First-principles data

## Cu₇Pt₅ in P3m1, Ga atom occupying a Pt lattice site (site 2 of 5), 6.67% Ga doping
DFT-r2SCAN results
electronic density of states near the Fermi level (within about 0.4 eV): 0.457 states/eV per atom

## Cd₃MgSe₂Te₂ in Amm2, Bi atom occupying a Se lattice site, 1 out of 8
DFT-PBEsol results
total magnetic moment per cell: 0.999 μ_B
largest local spin magnetic moment μ_spin: 0.250 μ_B

## CdSr₂TeO₆ in C2/m, neutral Li at an interstitial site, relative to the pure elements, supercell of 30 atoms
DFT-PBEsol results
energy of formation: 0.27 eV

## ordered NbW₂.₅Mo₂.₅ in C2/m
DFT-PBEsol results
electronic density of states near the Fermi level (within about 0.4 eV): 0.493 states/eV per atom

## AlSr₂GeAs in P1̄, neutral Al vacancy, relative to the pure elements, supercell of 30 atoms
r2SCAN+D3(BJ)-ATM results
remark: doubtful: it includes the strain energy of another functional's geometry
energy of formation: 1.48 eV

## PbOsO3 in I41/amd, neutral Os vacancy, 40-atom cell, from the pure elements
DFT-PBEsol results
energy of formation: 2.33 eV

## Pt₄NiU in F4̄3m
HISS results
remark: doubtful: it includes the strain energy of another functional's geometry
mixing enthalpy with respect to F4̄3m UPt₅ and F4̄3m UNi₅: 211.5 meV/atom

## PtMgBa₂O₆ in Fm3̄m, Sn atom occupying a Mg lattice site, 1 out of 4
DFT-r2SCAN results
unit cell dimension a: 8.110 Å
average nearest-neighbor distance at the 6-coordinate dopant site: 2.043 Å
change in cell volume per atom: 0.877 %

## AuCNS in C2/c
DFT-PBEsol results
ΔHf: 0.31 eV atom⁻¹

## Ni₂Rh₄Ti₂B in I4/mmm, (101) facet, 8.8 Å slab
DFT-r2SCAN results
average nearest-neighbor distance: 2.110 Å
film thickness measured between the outermost atomic centers: 6.682 Å
shortest nearest-neighbor distance: 1.907 Å

## Mo3S2Se4, neutral Mo vacancy (next to 1 S and 5 Se) in a sheet, 27-atom cell
DFT-HSE06 results
remark: doubtful
EA: 4.83 eV

## MnK₂I₅ in I4mm, neutral K vacancy, supercell size: 32 atoms
DFT-r2SCAN results
mean outward displacement of first-shell atoms from the defect site: 0.186 Å
maximum host-atom displacement Δr_max: 0.260 Å

## GaCu₂PdSc₄ in R3̄m
DFT-r2SCAN results
electronic density of states near the Fermi level (within about 0.4 eV): 0.651 states/eV per atom

## Al₁₂Nb₅Ti₆Ta in I4mm
DFT-HSE06 results
calculated bandgap energy: 0.00 eV

## Ni₃GeSi in P6̄m2, (112̄0) facet, 7.6 Å slab
DFT-HSE06 results
calculated bandgap energy: 0.00 eV

## W₂V₂CN₃ in Fmm2, neutral vanadium vacancy, supercell size: 24 atoms
DFT-HSE06 results
electronic density of states near the Fermi level (within about 0.4 eV): 0.150 states/eV per atom

## ZnY₅ in P4/mmm, (110) facet, 10.0 Å slab
vdW-DF-C09 results
remark: doubtful: it includes the strain energy of another functional's geometry
surface energy: 1.33 J m-2

## OsCrTlO₆ in P312, neutral Cr self-interstitial, supercell size: 27 atoms
PBEsol+SOC results
remark: doubtful: the moment doesn't fit the electron count, so bands are partly filled on this k-mesh
total magnetic moment per cell: 8.878 μ_B
largest local spin magnetic moment μ_spin: 2.593 μ_B
max. abs. orbital moment on a single atom: 0.083 μ_B

## Sn₄Ti₆Zr in R3̄m, neutral Sn vacancy (10-fold site), relative to the pure elements, supercell of 33 atoms
DFT-HSE06 results
remark: doubtful: it includes the strain energy of another functional's geometry
energy of formation: 3.57 eV

## AgBaSF in P4/nmm, (100) facet, 16.8 Å slab
DFT-r2SCAN results
surface energy: 0.68 J m-2

## HgSnCs₂Br₆ in R3̄, neutral Hg-on-Cs antisite defect, relative to the pure elements, supercell of 30 atoms
WC results
remark: doubtful: it includes the strain energy of another functional's geometry
energy of formation: 5.11 eV

## Al₂SiSe in I4̄2d
DFT-r2SCAN results
mean atomic volume: 23.4 A^3/atom

## PdPt₅S₁₂ in C2/m
BEEF-vdW results
remark: doubtful: it includes the strain energy of another functional's geometry
ΔHf: -0.32 eV atom⁻¹

## Hf₂Te₃ in R3̄, (112̄0) facet, 10.3 Å slab
DFT-HSE06 results
calculated bandgap energy: 0.00 eV